Q: What does r²SCAN+rVV10 give for a free-standing (101) film of 8 cation layers cut from polar orthorhombic (Pca21) ZrO2 (polar axis c, with 3 × (O replaced by 2 F) on each face per 37 Å² cell) (remark: not checked against measurements)?
A: The bulk energy of the parent phase with respect to monoclinic P21/c bulk is 34.8 meV per cation.

Task: estimate the r²SCAN+rVV10 result for a substrate-free Hf0.5Zr0.5O2 film 6 cation layers thick, cut parallel to the (001) plane of the tetragonal P42/nmc crystal (indexed on a 3.6 × 3.6 × 5.2 Å cell, Hf and Zr in alternate planes, with 1 NH3 taken up on each face per 26 Å² cell) (remark: not checked against measurements).
Answer: bulk energy of the parent phase with respect to monoclinic P21/c bulk 94.5 meV per cation

Task: estimate the LDA on r²SCAN+rVV10 geometries result for Pmn21-HfO2 (polar orthorhombic) as a freestanding (101) slab 5 cation layers thick (indexed on a 3.4 × 5.1 × 3.8 Å cell, bare, faces named by its polarization as cut) (remark: not checked against measurements).
Answer: bulk energy of the parent phase with respect to monoclinic P21/c bulk 101.0 meV per cation